With ωB97X-D3(BJ), we obtain for gaseous Ti(NMe2)3(SMe)⁻ (doublet, anion of: tris(dimethylamido)(methanethiolato)titanium) a largest N–Ti–S bond angle of 112 degrees.